DFT results

[GLLB-SC] scheelite-type SrMoO4 (I41/a): computed band gap = 6.2 eV
[GW (G0W0@r2SCAN)] monoclinic TlAlPAs (Cm), on the lattice of InAlPAs: computed band gap = 1.1 eV
[r2SCAN+D3(BJ)] monoclinic V2SnPt2S10 (Cm), on the lattice of V2SnPt2Se10: computed band gap = 0.0 eV
[HSE06] orthorhombic Ag7Sn (Fmmm): computed band gap = 0.0 eV
[B3LYP] cubic BaCaSc4O8 (F-43m): computed band gap = 5.3 eV
[MS0] orthorhombic SnGe3Si6 (Imm2): computed band gap = 0.5 eV
[MS-PBEl] cubic Sr6TaO8 (Fm-3m), -3% biaxial strain in the (001) plane: computed band gap = 0.0 eV
[HSE06] tetragonal YHf2Al4 (I4/mmm), -0.8% biaxial strain in the (001) plane: computed band gap = 0.0 eV
[HSEsol] hexagonal Mg4IrPtAl2 (P-6m2), -1% biaxial strain in the (0001) plane: computed band gap = 0.0 eV
[HSE06] rhombohedral MgLa4Ag2Zn (R-3m), on the lattice of MgSc4Ag2Zn: computed band gap = 0.0 eV
[HSE06] Ga2In2B2AsSb5 (Pmm2), at 1.5 GPa: computed band gap = 0.4 eV
[r2SCAN] orthorhombic Pb2Sn2S3Te (Pmm2), -2.4% uniaxial strain along [100]: computed band gap = 0.0 eV